Crystal & Space group & Theory & Formation energy [eV/atom] \\
\hline
Laves phase CsBi2 & Fd-3m & r2SCAN+rVV10 & -0.4 \\